DFT results

HfPd2Pt (I4/mmm) | r²SCAN | real part of the dielectric function at 633 nm 14 | ε″(633 nm) 15